Calculated properties

compound & symmetry & theory & magnetization M [μB/atom] \\
\hline
ZnAlAsSe & Pmn2$_1$ & HSE06 hybrid DFT & 0.0 \\